Computed values

formula  symmetry  system  method  remark  result
rhombohedral YOF  R-3m, no. 166  W interstitial  r2SCAN with HSE06 band edges  a lower state may be missing; an unsure finite-size correction; such peaks were too low in GaN  emission peak energy for radiative electron capture in charge state +3 3.33 eV
clean (110) surface of tungsten  -  surface W atom (bonded to 10 W, and to O of the adsorbate; 0.1 Å above the adsorbate-free surface's top heavy atom) beside reacted W(CO)6 (split into C5O5W (on W) and CO (on W)), θ = 0.88 nm⁻²  r2SCAN on r2SCAN+rVV10 geometries  other products may be lower  ground-state QTAIM charge of W 0.25 e; final-state Bader charge of W, including the core-hole charge -0.30 e